DFT results

* Sr substituting for Hf at a (011)-oriented head-to-tail 90° domain wall in ferroelectric orthorhombic HfO2 (Pca21), a twin that exchanges b and c, by the operation (a,c,b), charge -2, defect at (0, 0, 0) of the non-polar parent's cell, one defect per 74 Å² of wall, wall moving with oxygen staying in its cation tetrahedron: PBEsol on r²SCAN+rVV10 geometries (remark: not checked against measurements; the periodic cell distorts the wall's potential step; the wall slides freely from some places; uncorrected for its images' field, which can attract the wall) overall barrier to wall passage through the defect, lower-barrier direction 0.417 eV, highest overall energy barrier for domain-wall motion past the defect in the harder direction 0.582 eV
* vacancy of O at the head-to-tail 90° domain wall on (011) in polar orthorhombic (Pca21) HfO2, a twin that exchanges b and c, by the operation (a,c,b), charge 0, defect at (0.25, 0.75, 0.25) of the non-polar parent's cell, O site 3-fold in one domain and 4-fold in the other, one defect per 74 Å² of wall, wall moving with oxygen staying in its cation tetrahedron: r²SCAN on r²SCAN+rVV10 geometries (remark: not checked against measurements; the wall slides freely from some places) overall barrier to wall passage through the defect, lower-barrier direction 0.304 eV, highest overall energy barrier for domain-wall motion past the defect in the harder direction 0.583 eV